Simulation summary

formula & space group & case & functional & remark & CBM effective mass [m_e] \\
\hline
chalcopyrite ZnGeP2 & - & biaxial ε_∥ = -0.5%, (110) plane & r2SCAN meta-GGA & - & 0.36 \\
Ti2Si5C7 & R3m & - & r2SCAN meta-GGA & - & 0.52 \\
ordered In0.875Ga0.125Se0.5S0.5 & P3m1 & biaxial ε_∥ = -3%, (0001) plane & rev-vdW-DF2 & - & 0.13 \\
ordered Cs0.5K0.5GeAs & P3m1 & - & r2SCAN meta-GGA & doubtful & 0.18 \\